First-principles data

[HSE06 hybrid DFT] monoclinic zirconium oxide, complex formed by substitutional C on the O site and substitutional Al on the Zr site (C_O–Al_Zr): metastable (4+/3+) level relative to the valence band maximum = 1.27 eV, metastable (4+/3+) level's depth below the conduction band minimum = 3.94 eV, metastable (1+/0) level relative to the valence band maximum = 3.98 eV, metastable donor ionization energy (1+/0) = 1.23 eV, metastable acceptor ionization energy (0/1-) = 3.69 eV, metastable (0/1-) level's depth below the conduction band minimum = 1.52 eV